tetragonal YCu2Si2 in I4/mmm, No. 139
functional: r2SCAN+rVV10, from the Fermi surface
direction-averaged plasma frequency: 5.07 eV

orthorhombic BiAlS3 in Ama2, No. 40
functional: G₀W₀@r2SCAN (with r2SCAN's spin-orbit coupling added)
minimum vertical band gap from one-shot GW with spin-orbit coupling: 2.76 eV
computed ΔEg (direct minus fundamental, SOC-corrected G0W0): 0.32 eV

rhombohedral TcRh3 in R-3m, No. 166
functional: DFT-r2SCAN
ΔHf: -0.06 eV atom⁻¹

rhombohedral BaCaNI in R3m, No. 160
functional: DFT-HSE06
computed minimum direct band gap: 2.81 eV